Computed values

r²SCAN run on Sr12MgAu5 intermetallic (Immm) finished: energy of formation = -0.46 eV per atom
r2SCAN+rVV10 run on K4Pu3TiSe8 (potassium plutonium titanium selenide) (R-3m) finished: energy of formation = -1.71 eV per atom
r²SCAN run on Ca2Ag5Au4 intermetallic (Fmmm) finished: energy of formation = -0.32 eV per atom
r2SCAN+U run on CsCo2PuBr8 (cesium cobalt plutonium bromide) (R-3) finished: energy of formation = -1.32 eV per atom
r²SCAN run on Y2WCrSi2C (Cm) finished: energy of formation = -0.58 eV per atom
r2SCAN+rVV10 run on Fr2AgCl4 (P4/mmm) finished: energy of formation = -1.55 eV per atom
r2SCAN+rVV10 run on C12H18Br2 (P21/c) finished: energy of formation = -0.07 eV per atom
r2SCAN+rVV10 run on C12H10AgN5O3 (P-1) finished: energy of formation = -0.02 eV per atom
r2SCAN+rVV10 run on Y6Sb2AsTe3 (C2/m) finished: energy of formation = -1.60 eV per atom
r²SCAN run on Fe2Bi3 (R-3c) finished: energy of formation = 0.32 eV per atom
r2SCAN+U run on CaScCr2O8 (calcium scandium chromium oxide) (I-4m2) finished: energy of formation = -2.50 eV per atom
r²SCAN run on IrPt2Zn3 intermetallic (Cmmm) finished: energy of formation = -0.49 eV per atom
r²SCAN run on La5Ru2Ge (lanthanum ruthenium germanide) (I4/mcm) finished: energy of formation = -0.47 eV per atom
r²SCAN run on Sc2MnGe2 (scandium manganese germanide) (P4/mbm) finished: energy of formation = -0.74 eV per atom
r²SCAN run on Pd2Zn5 intermetallic (P4/mbm) finished: energy of formation = -0.33 eV per atom
r²SCAN run on K3Tm(PO4)2 (P21/m) finished: energy of formation = -2.84 eV per atom